First-principles data

At the PBEsol level, Cs2PbZn2S4 in C2/m shows a transverse speed of sound in a polycrystal of 1.900 km/s and an elastic Debye temperature of 210.1 K. According to LDA, S1 Se2 Sn3 Ta1 Te5 in No. 6 has a density of states within about 0.4 eV of the Fermi level of 0.441 states/eV per atom. According to LDA, Ba1 Se3 Ta1 in No. 194 has a density of states within about 0.4 eV of the Fermi level of 0.392 states/eV per atom. According to r²SCAN, a (11-20)-oriented surface of As2 Ba1 Hf1 in No. 194 (6.0 Å film) has a density of states within about 0.2 eV of the Fermi level of 0.461 states/eV per atom. According to rMS-RPBEl, Ce1 Ge1 Ti1 in No. 129 has a magnetic moment of 0.64 μB/atom. At the r²SCAN level, a S_i⁰ center in In1 S2 Y4 in No. 11 (28-atom cell, from the pure elements) shows a formation energy of -2.22 eV. At the WC level, a Sc_Hf⁰ center (8-fold site) in Hf2 Nb1 O8 Sc1 in No. 82 (24-atom cell) (remark: doubtful: the moment doesn't fit the electron count, so bands are partly filled on this k-mesh) shows a calculated widest gap near the Fermi level of 3.260 eV and a calculated gap between filled and empty levels of 0.000 eV. At the HSE06 level, Ga2 Mn1 S2 Se2 in No. 1 shows a calculated widest gap near the Fermi level of 2.799 eV, a calculated gap between filled and empty levels of 2.799 eV and a largest spin moment on one atom of 4.489 μB. According to HSE06, Al1 Cu2 Ga1 Se1 Te3 in No. 8 (remark: doubtful: it includes the strain energy of another functional's geometry) has an energy of mixing from Cu2Ga2SeTe3 and Cu2Al2SeTe3 in the Cm structure of -1.483 meV/atom. At the r²SCAN level, a Co_Ni center (site 1 of 2) in Al4 Ni3 Rh1 in No. 123 (1 in 12) shows a density of states within about 0.4 eV of the Fermi level of 0.474 states/eV per atom. At the r²SCAN level, Ge substituting for B in InAl2BP4 in Amm2 (1 in 4) shows a substitution energy of -0.79 eV. According to r²SCAN, Cu2 In2 S1 Te3 in No. 5 has an energy of mixing from CuInS2 and CuInTe2 in the I-42d structure of 21.64 meV/atom. At the r2SCAN+D3(BJ)-ATM level, a sheet of MgMoO4 in C2/c (2 layers) shows an electron affinity of 4.89 eV. According to r2SCAN+rVV10, a Co_Ge⁰ center in Co3 Ge1 Y2 in No. 194 (36-atom cell, from the pure elements) (remark: doubtful: the cells may be in different spin or electronic states, so their differences needn't come from the stated change) has a formation energy of -0.57 eV. At the MS1 level, Ba2 Hf3 O12 Pb2 Zr1 in No. 115 (remark: doubtful: it includes the strain energy of another functional's geometry) shows a formation energy of -3.04 eV/atom. At the PBEsol level, Nb2Mn3Ge in P63/mmc shows a lattice constant a of 4.833 Å and a lattice constant c of 7.898 Å.